Within r2SCAN, NaInZrF6 in P312 (on the lattice of NaInTiF6) is found to have a mean nearest-neighbour distance of 2.110 Å and an average nearest-neighbor distance at the 6-coordinate Zr site of 2.012 Å.

Within PBEsol, BaHfAs<sub>2</sub>O<sub>8</sub> in C2/m (same cell size and shape as BaHfP<sub>2</sub>O<sub>8</sub>) is found to have a lowest ω<sub>opt</sub>(Γ) (< 0 if imaginary) of -66.68 cm-1, an orientationally averaged electronic relative permittivity ε<sub>r</sub>,∞ of 3.366 and a directionally averaged long-wavelength refractive index of 1.835.

ZrRuNiZn in Pmmm was studied in r2SCAN, where its atomic volume equals 14 Å3/atom.

MnCo<sub>2</sub>Ge in Fm-3m (at 10 GPa) was studied in HSE06, where its atomic volume equals 11 Å3/atom.